cubic BaSrMgAl [No. 216]; r2SCAN; average atomic basin volume of barium from Bader analysis 32.3 Å^3; average atomic basin volume of strontium from Bader analysis 24.1 Å^3; average atomic basin volume of magnesium from Bader analysis 37.0 Å^3; average atomic basin volume of aluminum from Bader analysis 49.8 Å^3
monoclinic La8Rh2Ir3 [No. 12]; r2SCAN; average atomic basin volume of lanthanum from Bader analysis 28.7 Å^3; average atomic basin volume of rhodium from Bader analysis 34.5 Å^3; average atomic basin volume of iridium from Bader analysis 34.6 Å^3
C4H3Cl2NS [P21/c]; r2SCAN+rVV10; average atomic basin volume of carbon from Bader analysis 9.2 Å^3; average atomic basin volume of hydrogen from Bader analysis 5.6 Å^3; average atomic basin volume of nitrogen from Bader analysis 16.6 Å^3; average atomic basin volume of sulfur from Bader analysis 24.1 Å^3; average atomic basin volume of chlorine from Bader analysis 29.6 Å^3
orthorhombic Na2Mg2FeH8 [No. 55]; r2SCAN; average atomic basin volume of sodium from Bader analysis 9.2 Å^3; average atomic basin volume of magnesium from Bader analysis 5.7 Å^3; average atomic basin volume of iron from Bader analysis 11.8 Å^3; average atomic basin volume of hydrogen from Bader analysis 10.6 Å^3
Ni5Pd4 [I4/mmm]; r2SCAN; average atomic basin volume of nickel from Bader analysis 10.8 Å^3; average atomic basin volume of palladium from Bader analysis 15.0 Å^3
orthorhombic CoPt [No. 51]; r2SCAN; average atomic basin volume of cobalt from Bader analysis 9.9 Å^3; average atomic basin volume of platinum from Bader analysis 16.8 Å^3
monoclinic VRh2Ir8 [No. 12]; r2SCAN; average atomic basin volume of vanadium from Bader analysis 8.3 Å^3; average atomic basin volume of rhodium from Bader analysis 13.1 Å^3; average atomic basin volume of iridium from Bader analysis 14.9 Å^3
C20H13ClO2S [P-1]; r2SCAN+rVV10; average atomic basin volume of carbon from Bader analysis 10.8 Å^3; average atomic basin volume of hydrogen from Bader analysis 6.4 Å^3; average atomic basin volume of oxygen from Bader analysis 16.4 Å^3; average atomic basin volume of sulfur from Bader analysis 15.0 Å^3; average atomic basin volume of chlorine from Bader analysis 30.5 Å^3
monoclinic V2WMo2 [No. 12]; r2SCAN; average atomic basin volume of vanadium from Bader analysis 10.9 Å^3; average atomic basin volume of tungsten from Bader analysis 17.9 Å^3; average atomic basin volume of molybdenum from Bader analysis 16.8 Å^3
tetragonal In8As [No. 139]; r2SCAN; average atomic basin volume of indium from Bader analysis 25.7 Å^3; average atomic basin volume of arsenic from Bader analysis 27.1 Å^3
hexagonal AlCm3TiS7 [No. 173]; r2SCAN; average atomic basin volume of aluminum from Bader analysis 5.0 Å^3; average Bader volume of Cm 19.4 Å^3; average atomic basin volume of titanium from Bader analysis 10.3 Å^3; average atomic basin volume of sulfur from Bader analysis 26.5 Å^3
monoclinic La3Zn2Si4 [No. 12]; r2SCAN; average atomic basin volume of lanthanum from Bader analysis 23.2 Å^3; average atomic basin volume of zinc from Bader analysis 18.5 Å^3; average atomic basin volume of silicon from Bader analysis 22.9 Å^3
cubic Tl4HgU3O12 [No. 229]; r2SCAN; average atomic basin volume of thallium from Bader analysis 25.5 Å^3; average atomic basin volume of mercury from Bader analysis 18.1 Å^3; average atomic basin volume of uranium from Bader analysis 14.0 Å^3; average atomic basin volume of oxygen from Bader analysis 13.7 Å^3
Yb2Co12P7 [P-6]; r2SCAN; average atomic basin volume of ytterbium from Bader analysis 13.0 Å^3; average atomic basin volume of cobalt from Bader analysis 10.3 Å^3; average atomic basin volume of phosphorus from Bader analysis 13.8 Å^3
trigonal ThScZn2Ga2 [No. 164]; r2SCAN; average atomic basin volume of thorium from Bader analysis 25.6 Å^3; average atomic basin volume of scandium from Bader analysis 11.7 Å^3; average atomic basin volume of zinc from Bader analysis 18.1 Å^3; average atomic basin volume of gallium from Bader analysis 21.6 Å^3
triclinic C14H11Br2Cu2N5 [No. 2]; r2SCAN+rVV10; average atomic basin volume of copper from Bader analysis 14.1 Å^3; average atomic basin volume of carbon from Bader analysis 9.5 Å^3; average atomic basin volume of nitrogen from Bader analysis 13.8 Å^3; average atomic basin volume of hydrogen from Bader analysis 5.6 Å^3; average atomic basin volume of bromine from Bader analysis 34.9 Å^3